With PBEsol, we obtain for Sc incorporated on the Zr sublattice (6-fold site) in hexagonal OZr (No. 189) (dopant: Sc, 11.1%) a mean density of states in a window of roughly ±0.4 eV centred on EF of 0.164 states/eV per atom.